DFT results

We ran r2SCAN meta-GGA on the N_Se-P_Se complex in 2H-WSe2 (2H, expt. lattice, 0 charge state) (remark: such values missed their lab check, which had only other elements) and found that its initial-state Se 3d binding-energy shift from the perfect crystal (one atom 4.4 Å from the defect's centre, the higher in value of 2 sorts there) is -0.02 eV, its initial-state Se 3d binding-energy shift from the perfect crystal (one atom 4.9 Å from the defect's centre) is -0.05 eV and its initial-state Se 3d binding-energy shift from the perfect crystal (one atom 5.2 Å from the defect's centre) is -0.12 eV.